First-principles data

1. orthorhombic InMnTiS3 (space group Cmcm), neutral S antisite on the Ti site (S_Ti), 36 atoms per supercell: PBEsol+DMFT (remark: not the ground state) largest screened d-shell local moment in the paramagnetic phase 4.055 μB, max. instantaneous d moment 4.148 μB
2. tetragonal TaNb8 (space group I4/mmm), neutral Nb vacancy (V_Nb) (next to 8 Nb), 27 atoms per supercell: r2SCAN+SOC DOS within ~0.4 eV of E_F 1.290 states/eV per atom
3. tetragonal Au2In3Sb (space group P-4m2), substitutional Ga on the Au site (Ga_Au), 1 of 8 replaced: OFR2 DOS within ~0.4 eV of E_F 0.378 states/eV per atom
4. La2Ni2Au (space group Cmmm), Ba substituting for La, 25% Ba: r2SCAN+rVV10 DOS within ~0.4 eV of E_F 0.725 states/eV per atom
5. rhombohedral Y4Ir2Pd (space group R-3m): r2SCAN+D3(BJ)-ATM average volume per atom 23 Å^3/atom
6. cubic Ir7Rh (space group Fm-3m): DFT (r2SCAN) cell parameter a 7.678 angstrom
7. tetragonal LaRuNAs (space group P4/nmm), neutral La self-interstitial (La_i), 32 atoms per supercell: HISS DOS within ~0.4 eV of E_F 0.162 states/eV per atom
8. EuFe2Si2 (space group I4/mmm), Hf substituting for Eu, 1 in 5: DFT-PBEsol (remark: doubtful) cell parameter a 3.903 angstrom, c 9.569 angstrom, ⟨d_NN⟩ (dopant site, 16-fold coordination) 3.043 angstrom, relative variation of the volume per atom -3.129 %
9. cubic Pt7In (space group Fm-3m): SG4 DOS within ~0.4 eV of E_F 1.147 states/eV per atom
10. ordered TaW4.5Mo0.5, film, in (10-10) orientation,, approximately 8 Å thick, {211} in cubic notation, with cobalt replacing the outermost tungsten: DFT-PBEsol average nearest-neighbor distance 2.477 angstrom, vertical height h between the lowest and highest atoms 6.129 angstrom, d_NN between a substituted site and the rest of the film 2.337 angstrom
11. Cu2B2S3Se (space group C2), Pd substituting for Cu, 1 in 8: r2SCAN+D3(BJ)-ATM calculated largest energy gap near the Fermi level 1.110 eV, calculated highest occupied to lowest unoccupied eigenvalue gap 0.150 eV
12. tetragonal VW2B2 (space group P4/mbm), neutral H interstitial (H_i), 30 atoms per supercell: DFT (r2SCAN) maximum host-atom displacement 0.084 angstrom
13. monoclinic Sc2CuSe (space group P2_1/m), substitutional N on the Se site (N_Se), 1 of 8 replaced: DFT (LDA) DOS within ~0.4 eV of E_F 0.721 states/eV per atom
14. MgYCu4 (space group F-43m): DFT (LDA) DOS within ~0.4 eV of E_F 0.457 states/eV per atom
15. tetragonal ScHfRhZn (space group P4mm), substitutional In on the Zn site (In_Zn), 1 of 8 replaced: MS0 DOS within ~0.4 eV of E_F 0.603 states/eV per atom
16. chalcopyrite copper indium diselenide: DFT-PBEsol (remark: doubtful: it includes the strain energy of another functional's geometry) enthalpy of formation -0.4 eV per atom; vs experiment: formation enthalpy -200 kJ/mol
17. tetragonal Pb8Te (space group I4/mmm), (001) facet, 10.0 Å thick layer: r2SCAN+SOC DOS within ~0.2 eV of E_F 0.547 states/eV per atom
18. gallium antimonide, film, in (100) orientation,, about 14 Å thick, with phosphorus in place of the outermost antimony: rSCAN (remark: doubtful) WF 4.6 eV
19. orthorhombic MgCdZn2O4 (space group Cmmm): hybrid DFT (HSE06) calculated largest energy gap near the Fermi level 2.602 eV, calculated highest occupied to lowest unoccupied eigenvalue gap 2.602 eV
20. monoclinic In2ZrCl6 (space group C2/m): PET-MAD-S 1.6 (machine-learned potential) (remark: doubtful; without LO-TO splitting) highest Γ-point phonon frequency 321 cm-1
21. tetragonal MgTaN2 (space group I4_1/amd), (101) facet, 11.5 Å thick layer: r2SCAN+SOC calculated electronic band gap 0.0 eV
22. SrNiAl2 (space group R3m), (11-20) surface, 6.3 Å film: vdW-DF3-opt1 DOS within ~0.2 eV of E_F 0.803 states/eV per atom
23. trigonal HgZn2Se3 (space group P3m1), substitutional In on the Zn site (In_Zn) (site 4 of 4), 1 of 12 replaced: MACE-MPA-0 (machine-learned potential) substitution energy E_sub 0.5 eV
24. Ti2MnFe (space group Fm-3m), neutral Mn-on-Ti antisite, 32-atom cell: optPBE-vdW DOS within ~0.4 eV of E_F 0.845 states/eV per atom, near-E_F spin polarization -26.58 %, net magnetic moment of the simulation cell (spin only) 0.697 μB, maximum local spin moment 2.244 μB
25. Nb4Pt (space group Fmmm), neutral Pt-on-Nb antisite (next to 10 Nb and 4 Pt), 35-atom cell: DFT (r2SCAN) average displacement of first-nearest-neighbor atoms away from the defect site -0.003 angstrom, maximum host-atom displacement 0.085 angstrom
26. triclinic Ca3Au8Sn3 (space group P-1), neutral Ca vacancy (V_Ca) (next to 11 Au and 5 Sn), 28-atom supercell, elemental reference states: DFT-PBEsol formation enthalpy 3.2 eV
27. tetragonal CoGaGe (space group P4/nmm): DFT-PBEsol average volume per atom 14 Å^3/atom
28. tetragonal Nb2Rh2InSb (space group I-42d), neutral Rh antisite on the Sb site (Rh_Sb), 24-atom supercell, elemental reference states: SOGGA (remark: doubtful: it includes the strain energy of another functional's geometry) formation enthalpy 4.2 eV
29. orthorhombic rubidium difluoroiodate (space group Pca2_1), (100) facet, 8.4 Å thick layer: r2SCAN+rVV10 surface energy γ 0.3 J/m^2
30. monoclinic barium pyrovanadate (space group C2/m): PET-OMAD-S (machine-learned potential) frequency of the lowest Γ-point optical mode (negative values denote imaginary frequencies) 28.22 cm-1
31. orthorhombic Zr2TiGeO8 (space group Imm2), (010) facet, 9.9 Å thick layer: LDA+U (remark: doubtful: it includes the strain energy of another functional's geometry) surface energy γ 1.2 J/m^2
32. trigonal GaAl3N2P2 (space group P3m1), (11-20) facet, 7.0 Å thick layer: DFT-PBEsol electron affinity 3.9 eV